Sn2PtSe6 (P-31m), sheet, 1 layer / r2SCAN+rVV10 / cleaving energy: 0.27 J/m²
MgCa4Te3S2 (Imm2, No. 44) / DFT-r2SCAN / density ρ: 3.779 g/cm3 / average nearest-neighbor distance: 2.911 Å / unit-cell parameter a: 4.211 Å / b-axis length: 6.178 Å / c-axis lattice parameter: 21.34 Å / mean interatomic distance between sulfur and its 6 nearest neighbouring atoms: 2.954 Å
GaRhFeZr(110) slab (F-43m, No. 216), thickness t = 8.6 Å / rMS-RPBEl (remark: doubtful: it includes the strain energy of another functional's geometry) / surface energy per unit area: 1.88 J/m²
Co2SrN2(100) slab (I4/mcm, No. 140), thickness t = 12.0 Å / DFT-r2SCAN / work function Φ: 3.26 eV
MgCd2ZnTe3S (Cm) / SCAN+rVV10 / ΔEf: -0.65 eV per atom
Hf2Cr3Si (P63/mmc), Ge substituting for Si, 25% Ge / MS0 / average DOS within approximately ±0.4 eV of the Fermi level: 0.855 states/eV per atom
BaBr2F8 (barium tetrafluorobromate) (I-4, No. 82) / DFT-PBEsol / unit-cell parameter a: 9.747 Å / c-axis lattice parameter: 8.009 Å
ordered Mg0.25Cd0.75O (Cmmm, No. 65), neutral cadmium monovacancy (site 1 of 2), 32-site supercell, all Δμ = 0 relative to the elemental phases / DFT-PBEsol / E_form: 3.12 eV
In2AlAs2Sb (I-4m2) / DFT-r2SCAN / unit-cell parameter a: 4.315 Å / c-axis lattice parameter: 18.32 Å
SnPt6Ti (P4/mmm, No. 123) / DFT-HSE06 / average DOS within approximately ±0.4 eV of the Fermi level: 0.264 states/eV per atom
AlCuZr(10-10) slab (P-62m, No. 189), thickness t = 11.3 Å / DFT-r2SCAN / average DOS within approximately ±0.2 eV of the Fermi level: 0.752 states/eV per atom
H4CrO2Cl2 (C2/m) / DFT-r2SCAN (remark: not the ground state) / highest spin moment of any atom: 3.303 μB